Simulation summary

Formula & Case & Functional & Remark & Zn 2p3/2 chemical shift referenced to the substrate's own Zn 2p3/2 line [eV] \\
\hline
clean wz-ZnO(10$\bar{1}$0) surface & surface Zn atom (bonded to 3 O, and to S of the adsorbate; 0.2 Å above the adsorbate-free surface's top heavy atom) beside reacted EtSH (split into C2H5S (on Zn) and H (on O)), adsorbate coverage of 0.75 per nm² & PBEsol ΔSCF on r2SCAN+rVV10 geometries & its lab check passed, but had no case like this; other products may be lower & -0.04 \\